compound; symmetry; system; functional; enthalpy of formation [eV/atom]; experiment
SnTe2; P-3m1; -; r2SCAN+rVV10; -0.1; -
HfNbC2; R-3m; -; DFT-r2SCAN; -0.9; -
Na2SiO3; Cmc21; -; DFT-HSE06; -2.4; formation enthalpy -1554.9 kJ/mol, or -2.6859 eV/atom (298 K)
PmAg2Cd; Fm-3m; -; DFT-r2SCAN; -0.3; -
Ni13Ga9; C2/m; -; DFT-r2SCAN; -0.4; -
CsGeSe3; P-1; -; r2SCAN+rVV10; -0.7; -
Be2Ge2AsP3; C2; -; DFT-r2SCAN; -0.3; -
MgCa3Se4; Cmmm; -; r2SCAN+rVV10; -2.1; -
MoPt31S32; Imm2; -; DFT-r2SCAN; -0.5; -
Bi3Y12PO28; C2/m; -; r2SCANh; -3.1; -
Co2Fe; I4/mmm; -; DFT-r2SCAN; -0.1; -
MgSi12O24; P1; treated as non-magnetic; DFT-r2SCAN; -2.9; -
Au3La; P63/mmc; -; DFT-r2SCAN; -0.7; -
CsZr2Sb3O12; R-3c; -; DFT-r2SCAN; -2.2; -
MoSc2; P21/m; treated as non-magnetic; DFT-r2SCAN; 0.2; -
NbGeSb; P4/nmm; -; r2SCAN+rVV10; -0.4; -